Formula, Symmetry, System, Method, Remark, Result
rhombohedral In6 O12 W1, R-3, "N substituting for O (4-fold site), 8.33% N doping", DFT-PBEsol, -, total spin moment m_s of the cell 1 μ_B; largest single-site spin moment (m_max) 0.465 μ_B
orthorhombic Po2 Rb3 Se2 Ta1(110) surface, Fmm2, 21.2 Å thin film, SCAN+rVV10, -, valence band maximum below the vacuum level 5.0 eV
monoclinic Pt4 S4 Se3 Te1, Pm, "neutral S antisite on the Pt site (site 2 of 4), supercell of 24 atoms", vdW-DF2, -, electronic density of states near the Fermi level (within about 0.4 eV) 0.208 states/eV per atom
tetragonal Ba4 O6 Rh1, I4/mmm, "Sr substituting for Ba (6-fold site), on 1 of 12 sublattice sites", DFT-r2SCAN, "doubtful: the cell, or its vacuum, may be too small for this result", avg. dopant–NN distance (6 neighbors) 2.674 Å
cubic Ga1 S4 Ta4 Te4, F-43m, -, PET-MAD-S 1.6 (machine-learned potential), -, ΔE_f -0.8 eV per atom
monoclinic C2 S1 Se3 Ta4, Pm, -, DFT (LDA), doubtful: it includes the strain energy of another functional's geometry, ΔE_f -0.9 eV per atom
trigonal Cs2 H6 Li1 Mn1, P-3m1, -, DFT-PBEsol, -, K_0 18 GPa
orthorhombic C4 Cr1 Ta1 Zr2, Cmmm, -, DFT-r2SCAN, -, electronic density of states near the Fermi level (within about 0.4 eV) 0.205 states/eV per atom; spin polarisation in the vicinity of the Fermi level 23.39 %; largest single-site spin moment (m_max) 2.465 μ_B